Computed values

the reaction SiH2Cl2* → SiH2Cl* + Cl* on Si-terminated tetragonal WSi2(112) precovered with 4.8 CH3 per nm² (1.24 nm² cell) was studied in RPBE//rev-vdW-DF2 (remark: the surface itself rearranges; the layer rearranges into a higher form than its reference, and a lower one may exist; the barrier may be too high, as the path starts above the reactants' lowest state), where its reverse activation barrier from the separately adsorbed products equals 0.85 eV.
Within DD-PBE0 on HSE06 geometries, a substitutional carbon impurity adjacent to a substitutional tellurium impurity in Si (silicon) (charge +1, spin 1/2, about C3v symmetry, nucleus: Si with 1 C at 1.92 Å and 3 Si at 2.36 to 2.41 Å, 1.92 Å from the atom with the most spin, mean of 3 alike) (remark: sensitive to the k-mesh; rough, as it's sensitive to the k-mesh; the isotropic part lacks core polarization) is found to have an isotropic ²⁹Si hyperfine coupling a of 16.9 MHz and an axial ²⁹Si hyperfine coupling b (A∥ = a + 2b) of 0.49 MHz.
substitutional F at the O site in a-InGaZnO with In:Ga:Zn = 1:1:2 was studied in r²SCAN (remark: a learned potential made the glass; not checked against measurements; a lower hop is often missed; one hop doesn't show how mobile it is; the sites that gave a value needn't be typical), where its standard deviation over sites of the lowest single-hop barrier (charge +1, F moves to another place) equals 0.44 eV.
wurtzite GaN with Zn on 8.33% of the cation sites and Zr on 8.33% of the cation sites ((0001) film at +2% biaxial strain, one quasi-random Ga40Zn4Zr4N48 cell, uniform polarization reversal through the layered hexagonal structure) was studied in r2SCAN+rVV10 (remark: this method missed its lab check; real films switch at far lower fields), where its intrinsic coercive field from the path's steepest slope (forward) equals 29.8 MV/cm and its intrinsic coercive field from the path's steepest slope (backward) equals 30.0 MV/cm.
Within PBEsol ΔSCF on r2SCAN+rVV10 geometries, a surface Zn atom (bonded to 3 O, and to O of the adsorbate; 1.3 Å below the adsorbate-free surface's top heavy atom) beside adsorbed atomic O on hydroxyl-covered wurtzite-type ZnO(0001) bearing 5.6 bridge-bonded OH groups per square nanometer (adsorbate coverage of 0.92 per nm²) (remark: the slab has an unscreened polarization field; the slab's own field lowers the top's lines by roughly 0.2 eV against the substrate's; its calibration, in a metal, may not carry over; a bond of the surface opens) is found to have a core-level Zn 2p3/2 binding energy (from the vacuum level of the adsorbate-free surface, calibrated to one measured line) of 1024.41 eV.
The ligand transfer F* + HCOOH → HCOO* + HF, which hands HCOO to a top Zr atom (originally bonded to 5 F and 3 O) on fluorinated monoclinic ZrO2(-111), with 18.0 F per nm² (1.33 nm² cell) was studied in HSE06-D3(BJ)//r2SCAN+rVV10 (remark: not checked against measurements; the starting site has a lower form; the surface is metastable, as it has a lower form), where its adsorption energy before reaction (negative if bound) equals -1.23 eV, its reaction energy (from the separated reactants to the adsorbed products, before desorption) equals -0.31 eV and its reaction energy (from the separated reactants to the separated products, in the surface's lowest form found) equals -0.33 eV.
Within RPBE ΔSCF on r2SCAN+rVV10 geometries, a surface Ru atom (bonded to 9 Ru, and to 2 C and Co of the adsorbate; 0.1 Å above the adsorbate-free surface's top heavy atom; one of 2 alike) beside intact adsorbed dicobalt hexacarbonyl tert-butylacetylene on pristine Ru(0001) (adsorbate coverage of 0.63 per nm²) (remark: its lab check passed, but had no case like this; partly dissociated, with a bond stretched by over 18%) is found to have a core-level Ru 3d5/2 binding energy (from the Fermi level, calibrated to one measured line) of 279.86 eV and a core-level Ru 3d5/2 binding-energy shift (relative to the substrate's own line) of -0.13 eV.
Within PBEsol, the band of the bend of OH bonded to Si (mixed with the Si-O stretch of OH bonded to Si; motion of the slab's own bonds; one mode per cell) at the reacting site before the step O-SiMe3* + SiH2(NEt2)2 → O-SiH2(NEt2)* + SiMe3(NEt2) (earlier: SiMe3(NMe2) binds at O-H and loses NMe2 as HNMe2) on hydroxylated α-cristobalite SiO2(101) (single silanols, 4.9 OH/nm²) (1.6 nm² supercell) (remark: not checked against measurements; rough, from few k-points) is found to have an infrared intensity (per cell, summed over both in-plane directions) of 82 km/mol.
Within r²SCAN, an O atom (neighbours Ga at 1.81 Å (which has 5 O), Zn at 1.93 Å (4 O), In at 2.15 Å (5 O); 2.72 Å from the defect) at an O vacancy holding two H (charge 0; as two H on metals; the missing O was bonded to 2 In, 1 Ga and 1 Zn; nearest metals Zn at 2.1 Å, In at 2.2 Å, Ga at 2.3 Å, In at 2.4 Å and In at 3.3 Å) in non-crystalline In–Ga–Zn oxide with [In]:[Ga]:[Zn] = 1:2:1 (remark: such values missed their lab check; a learned potential made the glass) is found to have a quadrupole coupling C_Q of ¹⁷O of -2.34 MHz and a field-gradient asymmetry η of 0.81.
an O vacancy near the interface of orthorhombic Hf0.5Zr0.5O2(100) on amorphous SiO2 (1.8 Å into the orthorhombic Hf0.5Zr0.5O2 from interface 1) was studied in r²SCAN (remark: one site in one model; one charge is only metastable; the defect moves or rebonds away from this site; the same calculation in HSE06 missed its lab check), where its transition level above valence band of orthorhombic Hf0.5Zr0.5O2 (+2/+1) equals 5.08 eV.
A zinc substitutional on aluminum adjacent to a missing aluminum atom in AlN (aluminum nitride) (net magnetization 2 μB (q = -2), 1 μB (q = -3), metastable geometry for q = -3) was studied in HISS (remark: the pair isn't bound at some charges; such values missed their lab check), where its vertical emission energy if radiative (electron capture at charge -2) equals 2.24 eV, its vertical photoionization energy (electron release from charge -3) equals 4.00 eV, its vertical emission energy if radiative (hole capture at charge -3) equals 2.61 eV and its vertical photoionization energy (hole release from charge -2) equals 4.37 eV.
an Y atom inserted into amorphous Pd80Si20 (optimized from starting points in the largest free-volume pockets, avg. over sites) was studied in RPBE on r2SCAN geometries (remark: not checked against measurements; a learned potential made the glass), where its solution energy (against bulk Y) equals -1.80 eV and its solution energy at the easiest hop's saddle (against bulk Y) equals -0.99 eV.
Within r2SCAN+rVV10 on rev-vdW-DF2 geometries, an ordered monolayer of the carboxylic acid C12H22O2 (R-COOH → RCOO* + ½ H2, R = undec-10-enyl) on clean NiAl(110) (remark: this kind of calculation missed its lab check) is found to have a packing density with the lowest energy per molecule (out of 3.46 and 4.33) of 4.33 molecules/nm².
Within transition-state theory with Eckart tunneling on r2SCAN-D4//ωB97X-D3(BJ), the gas-phase reaction Ru(dmbd)(CO)2 + Si(CH3)(OSiH3)3 → Ru(Si(OSiH3)3)(dmbd)(CH3)(CO)2 (second reactant: a molecular model of a methyl; surface modeled: a low-k organosilicate; dmbd: 2,3-dimethylbutadiene) (remark: not checked against measurements; the pair has a much lower bound form, so the molecule may stay on the site instead; part of the path wasn't followed, so the barrier may be higher) is found to have a log10 of the rate constant in cm³ molecule⁻¹ s⁻¹ (100 °C, high-pressure limit) of -23.8, a log10 of the rate constant in cm³ molecule⁻¹ s⁻¹ (200 °C, high-pressure limit) of -22.5, a log10 of the rate constant in cm³ molecule⁻¹ s⁻¹ (300 °C, high-pressure limit) of -21.7 and a log10 of the rate constant in cm³ molecule⁻¹ s⁻¹ (400 °C, high-pressure limit) of -21.0.
an Ag atom inserted into amorphous Ta2O5 (mean of per-cell minimum-energy sites) was studied in HSE06 on r2SCAN geometries (remark: not checked against measurements; a learned potential made the glass; charge or spin leaves the guest in some cells; a charge between them is left out, as it didn't stay on the guest), where its transition level above valence band (+1/-1) equals 4.35 eV.
the gas-phase protolysis Pt(CH3O)(CH3)2Cp + CH3OH → Pt(CH3O)2(CH3)Cp + CH4 was studied in transition-state theory with Eckart tunneling on PW6B95-D3(BJ)//ωB97X-D3(BJ) (remark: the same calculation in ωB97M-V missed its lab check on rates; part of the path wasn't followed, so the barrier may be higher), where its log10 of the rate constant in cm³ molecule⁻¹ s⁻¹ (100 °C, high-pressure limit) equals -37.5, its log10 of the rate constant in cm³ molecule⁻¹ s⁻¹ (200 °C, high-pressure limit) equals -32.7, its log10 of the rate constant in cm³ molecule⁻¹ s⁻¹ (300 °C, high-pressure limit) equals -29.5 and its log10 of the rate constant in cm³ molecule⁻¹ s⁻¹ (400 °C, high-pressure limit) equals -27.3.